Simulation summary

At the PBE+D3(BJ) level, the (100) rutile germanium dioxide surface (8.8 Å thick film) shows a valence band maximum below the vacuum level of 8.52 eV.